First-principles data

PBEsol+D3(BJ) run on ordered Ge0.5Si3.5C [R3m, No. 160] finished: density of states within about 0.2 eV of the Fermi level = 0.090 states/eV per atom
HSE06 run on W3Cu2 [I4/mmm, No. 139] finished: density of states within about 0.2 eV of the Fermi level = 0.554 states/eV per atom, shear modulus (Hill average) = 83.50 GPa, Young's modulus (Hill average) = 224.4 GPa, elastic constant C11 = 314.5 GPa, elastic constant C12 = 216.2 GPa, elastic constant C13 = 192.2 GPa
r2SCAN run on ScPd2Zn3 [P6/mmm] finished: density of states within about 0.2 eV of the Fermi level = 0.545 states/eV per atom, Drude plasma energy (mean over directions) = 6.114 eV, Drude plasma energy (in the basal plane) = 5.438 eV, Drude plasma energy (along c) = 7.279 eV, resistivity times mean free path, ρλ (mean over directions) = 9.512 10⁻¹⁶ Ω m², resistivity times mean free path, ρλ (in the basal plane) = 11.01 10⁻¹⁶ Ω m²
r2SCAN run on ordered Ge0.8Sn0.2 [R3m, No. 160] finished: density of states within about 0.2 eV of the Fermi level = 0.031 states/eV per atom
r2SCAN run on ordered Sn1.5Ge0.5C [Imm2, No. 44] finished: density of states within about 0.2 eV of the Fermi level = 0.045 states/eV per atom
r2SCAN run on TaTiSi2 [Pmn21, No. 31] finished: density of states within about 0.2 eV of the Fermi level = 0.476 states/eV per atom
LAK run on MgRh2Al [P4/mmm] finished: density of states within about 0.2 eV of the Fermi level = 0.276 states/eV per atom, mean Fermi velocity = 7.952 10⁵ m/s
optB86b-vdW run on ZrMoPt4 [Pmmm, No. 47] finished: density of states within about 0.2 eV of the Fermi level = 0.636 states/eV per atom
PBEsol run on TaNb6Zn [Pm-3, No. 200] finished: density of states within about 0.2 eV of the Fermi level = 1.103 states/eV per atom, shear modulus (Hill average) = 57.26 GPa, Young's modulus (Hill average) = 155.2 GPa, elastic constant C11 = 258.9 GPa, elastic constant C12 = 139.6 GPa, elastic constant C44 = 55.71 GPa
HSE06 run on In4AsSb3 [P3m1] finished: density of states within about 0.2 eV of the Fermi level = 0.022 states/eV per atom
HISS run on ScHfZnGa [P4mm] finished: density of states within about 0.2 eV of the Fermi level = 0.258 states/eV per atom, mean Fermi velocity = 3.728 10⁵ m/s
LDA run on PbSiP2 [I-42d, No. 122], cell parameters taken from CdSiP2 finished: density of states within about 0.2 eV of the Fermi level = 0.271 states/eV per atom
PBEsol run on Mg3IrAu2 [P4/mmm, No. 123] finished: density of states within about 0.2 eV of the Fermi level = 0.283 states/eV per atom
HSE06 run on Pt5GaP [P4/mmm, No. 123], uniaxial [110] strain of -1.5% finished: density of states within about 0.2 eV of the Fermi level = 0.116 states/eV per atom, energy relative to the unstrained cell = 3.838 meV/atom, uniaxial stress, positive in tension = -5.690 GPa
HISS run on MoRhCu2 [P4/mmm, No. 123], cell parameters taken from TiRhCu2 finished: density of states within about 0.2 eV of the Fermi level = 0.671 states/eV per atom, mean Fermi velocity = 3.929 10⁵ m/s
LDA run on Ta6PtSn [Pm-3, No. 200] (remark: doubtful: the average over energy may be far from the value at the Fermi level itself, and can even change the other way) finished: density of states within about 0.2 eV of the Fermi level = 1.328 states/eV per atom
r2SCAN+rVV10 run on TaWSe3Te [P3m1], +3% biaxial strain in the (0001) plane finished: density of states within about 0.2 eV of the Fermi level = 0.465 states/eV per atom, energy relative to the unstrained cell = 24.67 meV/atom, mean in-plane stress, positive in tension = 5.620 GPa
HSE03+SOC run on Rh4ZnGe2 [P4/mmm] finished: density of states within about 0.2 eV of the Fermi level = 0.275 states/eV per atom
MS-PBEl run on Mg2RuGa3 [R-3m], -3% biaxial strain in the (0001) plane finished: density of states within about 0.2 eV of the Fermi level = 0.343 states/eV per atom, energy relative to the unstrained cell = 22.41 meV/atom, mean in-plane stress, positive in tension = -7.691 GPa
PBEsol run on TaNbPdNi [P4mm, No. 99] finished: density of states within about 0.2 eV of the Fermi level = 0.644 states/eV per atom, mean Fermi velocity = 3.732 10⁵ m/s, shear modulus (Hill average) = 61.62 GPa, Young's modulus (Hill average) = 168.9 GPa, elastic constant C11 = 255.1 GPa, elastic constant C12 = 222.3 GPa
PBEsol run on CaCu2Sn [R-3m, No. 166], cell parameters taken from CaPd2Sn finished: density of states within about 0.2 eV of the Fermi level = 0.257 states/eV per atom, Drude plasma energy (mean over directions) = 4.355 eV, Drude plasma energy (in the basal plane) = 5.009 eV, Drude plasma energy (along c) = 2.592 eV, resistivity times mean free path, ρλ (mean over directions) = 22.15 10⁻¹⁶ Ω m², resistivity times mean free path, ρλ (in the basal plane) = 17.10 10⁻¹⁶ Ω m²
r2SCAN run on BaPdZnAl [R3m] finished: density of states within about 0.2 eV of the Fermi level = 0.642 states/eV per atom, mean Fermi velocity = 5.242 10⁵ m/s, Drude plasma energy (mean over directions) = 4.951 eV, Drude plasma energy (in the basal plane) = 5.883 eV, Drude plasma energy (along c) = 2.082 eV, resistivity times mean free path, ρλ (mean over directions) = 13.73 10⁻¹⁶ Ω m²
HISS run on CoPdNi2 [P4/mmm, No. 123] (remark: doubtful: it relaxed to a cell whose proportions differ from the given one's by over 8%) finished: density of states within about 0.2 eV of the Fermi level = 0.220 states/eV per atom, spin polarisation near the Fermi level = -23.54 %, shear modulus (Hill average) = 46.46 GPa, Young's modulus (Hill average) = 124.5 GPa, elastic constant C11 = 182.0 GPa, elastic constant C12 = 157.5 GPa
HISS run on kotulskite (PdTe), under uniaxial strain of -2.25% in the [0001] direction, other dimensions fixed finished: density of states within about 0.2 eV of the Fermi level = 0.365 states/eV per atom, mean Fermi velocity = 7.208 10⁵ m/s, energy relative to the unstrained cell = 5.796 meV/atom, uniaxial stress, positive in tension = -4.047 GPa
vdW-DF-cx run on Ti2VAu [Ama2] (remark: doubtful: the average over energy may be far from the value at the Fermi level itself, and can even change the other way) finished: density of states within about 0.2 eV of the Fermi level = 0.840 states/eV per atom
LDA (VWN) run on VAu [P4/nmm, No. 129], external pressure of 16 GPa finished: density of states within about 0.2 eV of the Fermi level = 1.371 states/eV per atom, mean Fermi velocity = 2.065 10⁵ m/s, largest spin moment on one atom = 0.000 μB
PBEsol run on V4SiSnC2 [P-6m2] finished: density of states within about 0.2 eV of the Fermi level = 0.688 states/eV per atom, shear modulus (Hill average) = 104.3 GPa, Young's modulus (Hill average) = 264.4 GPa, elastic constant C11 = 304.9 GPa, elastic constant C12 = 124.2 GPa, elastic constant C13 = 133.2 GPa
LDA+U run on Cu2SnO3 [Imm2, No. 44] finished: density of states within about 0.2 eV of the Fermi level = 0.139 states/eV per atom
vdW-DF-cx run on Cu2Si [Immm] finished: density of states within about 0.2 eV of the Fermi level = 0.264 states/eV per atom, mean Fermi velocity = 8.799 10⁵ m/s, energy relative to the P-62m structure = -1.85 meV/atom
HSE06 run on Sc2AuIn [P4/mmm], at 1 GPa finished: density of states within about 0.2 eV of the Fermi level = 0.391 states/eV per atom
HSE06 run on LaYCu2 [Amm2, No. 38], cell parameters taken from LaYPd2 finished: density of states within about 0.2 eV of the Fermi level = 0.684 states/eV per atom, mean Fermi velocity = 3.377 10⁵ m/s
PBEsol run on BiCuO4 [Cmmm], -0.5% biaxial strain in the (001) plane finished: density of states within about 0.2 eV of the Fermi level = 0.385 states/eV per atom, energy relative to the unstrained cell = 0.413 meV/atom, mean in-plane stress, positive in tension = -1.164 GPa